Crystal & Case & Method & Remark & Result \\
\hline
MoOBr3* → MoBr3* + O* on Mo(111) & - & harmonic transition-state theory on optB88-vdW//rev-vdW-DF2 & the same calculation in rev-vdW-DF2 missed its lab check on barriers; only an estimate, as no saddle converged; further bonds break past the saddle & log10 of the forward rate constant in s⁻¹ (200 °C) 11.3; log10 of the forward rate constant in s⁻¹ (300 °C) 11.5; log10 of the forward rate constant in s⁻¹ (400 °C) 11.7; log10 of the backward rate constant in s⁻¹ (300 °C, per site at unit coverages) -1.7 \\
the reaction Ru(EtCp)(dmpd)* → Ru(cyclo[C(CHCH3)CHCHCHCH])(dmpd)* + H* on Ru(0001) precovered with 0.6 dmpd per nm² & 1.59 nm² cell, dmpd: 2,4-dimethylpentadienyl & harmonic transition-state theory on RPBE//rev-vdW-DF2 & may be too fast, as any rise to the separated fragments isn't counted; the reactant is unbound in this method, so this means little & log10 of the forward rate constant in s⁻¹ (200 °C) 7.1; log10 of the forward rate constant in s⁻¹ (300 °C) 8.1; log10 of the forward rate constant in s⁻¹ (400 °C) 8.8 \\